DFT results

[DFT (PBE)] CsLiAu2Cl6 [I-4m2, No. 119], under 3 GPa pressure: theoretical VBM–CBM gap = 0.00 eV
[DFT (PBEsol)] CdS [P63mc]: theoretical VBM–CBM gap = 1.02 eV [lab value: CdS (sphalerite, F-43m): band gap 2.42 eV (298 K)]